First-principles data

| Formula | Space group | System | Functional | Remark | Result |
|---|---|---|---|---|---|
| bare non-crystalline HfO2 | - | surface Hf atom (bonded to 5 O, and to Cl of the adsorbate; 1.7 Å below the adsorbate-free surface's top heavy atom) beside reacted HCl (split into Cl (on Hf) and H (on O)), 0.84 nm⁻² coverage | HSE06 ΔSCF on r2SCAN+rVV10 geometries | its lab check passed, but had no case like this; one small patch, and a learned potential made the glass; other products may be lower; less sure for a transition metal in a compound | Hf 4f7/2 binding energy shift relative to the substrate peak 0.31 eV |
| C-doped BP (F-43m, 3.12% of B sites substituted, 1.3×10²¹ cm⁻³) | - | periodic neutral impurities, r2SCAN lattice of the undoped host, spin-orbit coupling neglected | TASK on r2SCAN geometries | not checked against measurements | spectral weight retained by the unfolded band at E_F 61 %; C-derived fraction of the band at the Fermi level E_F 7.8 %; percentage contribution of the replaced atom to the undoped band at the Fermi level 1.2 % |
| Al | Fm-3m | kink in the A step (close-packed, with a square microfacet) on the (111) surface, unreconstructed, from the vicinal (9 7 13) surface with kinks 7.1 Å apart and terraces 9.5 Å wide, for the Al atom with 11 neighbours within 3.41 Å | DFT (PBEsol) | - | z − z_bulk (z along the outward normal of the vicinal surface) 0.05 Å; average relative bond-length change Δd/d_bulk 0.2 % |
| reaction Ir(MeCp)(chd)* → Ir(cyclo[CH2CHCHCHCHCH])(MeCp)* + H* on Ir(111) | - | chd: 1,3-cyclohexadiene | harmonic transition-state theory on rev-vdW-DF2 | this method missed its lab check on barriers; an adsorbate's ring lies on the surface, and has nearly left its metal | log₁₀(k_−1/s⁻¹), reverse step, per site with θ = 1 for each reacting adsorbate, T = 300 °C -14.4 |
| amorphous In-Ga-Zn-O (In:Ga:Zn = 2:1:1) | - | H on metal at an O vacancy holding one H (charge +1) | DFT (r2SCAN) | such values missed their lab check, which had only other elements; a learned potential made the glass; some sites include a lasting rearrangement of the glass | mean magnitude of the ²H quadrupolar coupling constant C_Q over 24 sites 0.052 MHz; lowest absolute value of C_Q(²H) across 24 sites 0.021 MHz; highest absolute value of C_Q(²H) across 24 sites 0.084 MHz; site-to-site variation in the absolute ²H quadrupole coupling constant C_Q (1σ, 24 sites) 0.017 MHz; size of the quadrupole coupling C_Q of ²H, mean over the 4 sites where it's bonded to 2 In 0.048 MHz |
| cubic gallium monophosphide (GaP) | F-43m | Si_Ga substitutional defect in the Ga core of a 60° full dislocation, Burgers vector 1/2⟨110⟩, line along ⟨110⟩, glide plane (111), core structure: glide set, with a 5/7 ring and a single period, one defect per 15.4 Å of line | HSE06 on r2SCAN geometries | not checked against measurements; includes the potential of a charged line, which depends on the cell | +1/-1 charge-state transition energy at the dislocation core, referenced to the bulk valence band edge 0.99 eV |
| gaseous GeMeBr2 | - | name: dibromo(methyl)germanium | binary-encounter-Bethe (BEB) theory on G0W0 levels//ωB97X-D3(BJ) | this method missed its lab check | total electron-impact ionization cross section at the peak 15.6 Å² |
| the aqueous oxidation of the Si-H bond of SiF3-H by H2O2 with NH3 | - | 3 further explicit waters, etchant at 1 mol/L, its parts already together, multistep oxidation | LC-ωPBE-D3(BJ)/SMD//B3LYP-D4 | this method missed its lab check | Gibbs free energy barrier at 25 °C (largest rise from the reactants or any preceding minimum, including off-path minima) 108.2 kJ mol⁻¹; per-bond log10 TST rate (rate in s⁻¹) for 1 M preassociated etchant at T = 25 °C -6.2 |
| amorphous gallium-zinc oxide (1:1 Ga:Zn) | - | O atom (bonded to 2 Ga and 1 Zn; 2.84 Å from the defect) at interstitial H (charge -1; as a hydroxyl; nearest metals Zn at 2.2 Å, Zn at 2.4 Å, Ga at 2.5 Å, Ga at 3.0 Å and Ga at 3.0 Å) | LAK on r2SCAN geometries | such values missed their lab check; a learned potential made the glass; metals trap two of the electrons; includes a lasting rearrangement of the glass | nuclear quadrupole coupling constant C_Q of ¹⁷O 5.24 MHz |
| reaction CpH* → (Cp)* + H* on Al/Cu-terminated η2-CuAl(001) (axes b < c < a) | - | - | RPBE//rev-vdW-DF2 | - | activation energy (E_a) relative to the adsorbed reactant state 0.81 eV; E_TS relative to the gas-phase reactant 0.19 eV |
| gallium- and yttrium-codoped wurtzite AlN, with 16.7% and 16.7% of cation sites occupied, respectively | - | cell relaxed to zero stress, single Al32Ga8Y8N48 SQS, all units switched together via the layered hexagonal phase | HSE06 on r2SCAN+rVV10 geometries | not checked against measurements | activation barrier for ferroelectric switching 257.0 meV per formula unit |
| cubic scandium trialuminide (Al3Sc) | Pm-3m | randomly distributed substitutional Zr on Sc sites, Sc-site fraction 48%, overall site fraction 12.0/100 | LDA on PBEsol geometries | - | density of states at the Fermi level 0.31 states/(eV atom) |